Calculated properties

At the LDA level, a neutral N-site vacancy (site 1 of 6) in HfMoN3Zr [P3m1] (simulation box of 48 atoms) shows a mean outward shift of the defect site's first shell of neighbours of 0.022 Å and a largest shift of a host atom of 0.036 Å.
According to PBE, neutral antisite Fe on the P sublattice (next to 3 Fe and 6 Ni) in FeNiP [P-62m] (simulation box of 27 atoms) has a mean outward shift of the defect site's first shell of neighbours of 0.068 Å and a largest shift of a host atom of 0.096 Å.
According to PBEsol, a neutral Ni-site vacancy (next to 8 Ni and 4 Pt) in FeNi6Pt [P4/mmm] (simulation box of 32 atoms) has a mean outward shift of the defect site's first shell of neighbours of -0.022 Å and a largest shift of a host atom of 0.072 Å.
According to PBEsol, a neutral Si-site vacancy in O4SiSn [Cmmm] (biaxially strained by +1.5% in the (001) plane (tetragonal {001}), cell of 24 atoms) has a mean outward shift of the defect site's first shell of neighbours of 0.217 Å and a largest shift of a host atom of 0.366 Å.
At the PBE+D3(BJ) level, a neutral S-site vacancy (site 2 of 4) in MoS8W3 [Imm2] (simulation box of 24 atoms) shows a mean outward shift of the defect site's first shell of neighbours of -0.043 Å and a largest shift of a host atom of 0.052 Å.
According to PBEsol, neutral antisite Cd on the Zn sublattice in CdSe2Zn [R3m] (28-atom supercell under +2% (0001) biaxial strain ({111} of the parent cubic lattice)) has a mean outward shift of the defect site's first shell of neighbours of 0.152 Å and a largest shift of a host atom of 0.156 Å.
At the r2SCAN level, a neutral Nb-site vacancy (site 1 of 2) in N5Nb4Ta [P-6m2] (simulation box of 40 atoms) shows a mean outward shift of the defect site's first shell of neighbours of 0.077 Å and a largest shift of a host atom of 0.159 Å.
According to PBE, neutral antisite N on the Ge sublattice (site 2 of 3) in Ge3N8Si2Sn [Pm] (simulation box of 28 atoms) has a mean outward shift of the defect site's first shell of neighbours of 0.014 Å and a largest shift of a host atom of 0.428 Å.